Calculated properties

Calculations on Y-doped 180° (010) domain wall (Y on the Hf site) in the polar orthorhombic Pca2_1 phase of HfO2 (with the tetragonal pattern kept and the polar layers in register, at +1% biaxial strain across the polar axis, charge -1, defect at (0, 0, 0) of the non-polar parent's cell, one defect per 53 Å² of wall, wall moving with oxygen staying in its cation tetrahedron) with r2SCAN+rVV10 (remark: not checked against measurements) yield a ΔE‡ for motion of the undefected domain wall, same area of wall of 0.315 eV.